DFT results

| crystal | symmetry | system | theory | formation energy [eV] | measured |
|---|---|---|---|---|---|
| ZnCo3Fe8O16 | Cm | neutral O-site vacancy, in the oxygen-rich limit | r²SCAN+U | 4.0 | - |
| Ce2FeIr3 | R-3m | neutral Fe-site vacancy, in the iron-rich limit | DFT-r2SCAN | 1.7 | - |
| liberite (lithium beryllium silicate) | - | neutral O-site vacancy, in the oxygen-rich limit | DFT-r2SCAN | 6.7 | - |
| SrHf(BO3)2 | R-3 | neutral Hf vacancy, Hf-rich | DFT-r2SCAN | 17.4 | - |
| MgTi4N5 | R-3m | neutral N-site vacancy, in the nitrogen-rich limit | DFT-r2SCAN | 2.9 | - |
| Sr6ScAl(BO3)6 | R-3 | neutral O-site vacancy, in the oxygen-rich limit | DFT-r2SCAN | 6.6 | - |
| lanthanum zirconate pyrochlore | - | neutral O-site vacancy, in the oxygen-rich limit | DFT-r2SCAN | 6.6 | - |
| tetragonal TlInTe2 | I4/mcm | neutral Te vacancy, Te-rich | r²SCAN+rVV10 | 2.1 | - |
| Li5Mn9TiO20 | P-1 | neutral O-site vacancy, in the oxygen-rich limit | r²SCAN+U | 2.7 | - |
| LiBi3Si2O9 | P21/c | neutral Si-site vacancy, in the silicon-rich limit | DFT-r2SCAN | 10.0 | - |
| ScMnPt2 | P4/mmm | neutral Mn-site vacancy, in the manganese-rich limit | DFT-r2SCAN | 1.4 | - |
| MnFeGaO4 | Imma | neutral O-site vacancy, in the oxygen-rich limit | DFT-r2SCAN | 4.7 | - |
| PbNi6Mn2Te3O18 | P63/m | neutral O vacancy, O-rich | r²SCAN+U | 3.3 | - |
| HoTl | Pm-3m | neutral Tl vacancy, Tl-rich | DFT-r2SCAN | 1.1 | - |
| TmAgTe2 | P-3m1 | neutral Te-site vacancy, in the tellurium-rich limit | r²SCAN+rVV10 | 2.1 | - |
| LiCoPO4 (lithium cobalt phosphate) | Cc | neutral O-site vacancy, in the oxygen-rich limit | r²SCAN+U | 4.6 | - |
| Ag2CdSiTeSe3 | Cm | neutral Ag vacancy, Ag-rich | r²SCAN+rVV10 | 0.2 | - |
| Pb3CdSe4 | R-3m | neutral Se-site vacancy, in the selenium-rich limit | r²SCAN+rVV10 | 2.5 | - |
| Sc3SiTe2 | C2/m | neutral Te-site vacancy, in the tellurium-rich limit | DFT-r2SCAN | 3.7 | - |
| Y7Pt3 | P63mc | neutral Y vacancy, Y-rich | DFT-r2SCAN | 2.0 | - |
| CaAl2Si6O16 | P1 | neutral O-site vacancy, in the oxygen-rich limit | DFT-r2SCAN | 5.3 | - |
| YInS2 | R-3m | neutral In-site vacancy, in the indium-rich limit | r²SCAN+rVV10 | 0.3 | - |
| LaAuAl | Pnma | neutral La-site vacancy, in the lanthanum-rich limit | DFT-r2SCAN | 2.5 | - |
| PtGeS | Pca21 | neutral Pt vacancy, Pt-rich | DFT-r2SCAN | 4.1 | - |
| rhombohedral Bi | R-3m | neutral Bi vacancy, Bi-rich | DFT-r2SCAN | 1.5 | Bi (rhombohedral, R-3m): vacancy formation energy = 0.35 eV |
| LaAuSb2 | P4/nmm | neutral La-site vacancy, in the lanthanum-rich limit | DFT-r2SCAN | 4.9 | - |
| Ce2Mo2C3 | C2/m | neutral C vacancy, C-rich | DFT-r2SCAN | 1.9 | - |
| Mg2Cd2Te3Se | P-4m2 | neutral Te-site vacancy, in the tellurium-rich limit | DFT-r2SCAN | 2.8 | - |
| ErFe2Si2 | I4/mmm | neutral Fe vacancy, Fe-rich | DFT-r2SCAN | 1.8 | - |
| Nb2MoGaC2 | P63/mmc | neutral Ga-site vacancy, in the gallium-rich limit | DFT-r2SCAN | 2.0 | - |
| Ba3AlN3 | P63/m | neutral N-site vacancy, in the nitrogen-rich limit | DFT-r2SCAN | 1.4 | - |
| Sr2IrTaO6 | C2/m | neutral O-site vacancy, in the oxygen-rich limit | DFT-r2SCAN | 4.7 | - |